DFT results

GGA-PBE gives ordered Ga0.6Al0.4P0.2Sb0.6As0.2 (space group Cm, no. 8) (remark: doubtful: the gap is so narrow that the bands may be inverted) a hole mass (harmonic mean over directions) of 0.071 m_e. PBE0@PBE gives a freestanding sheet of PtHfS2Se2 (space group Pm, no. 6) (1-layer-thick film) (remark: doubtful) an electron affinity of 4.3 eV.